AgBiPCl (R3m, rhombohedral) by r²SCAN+D3(BJ) → E_f -0.3 eV per atom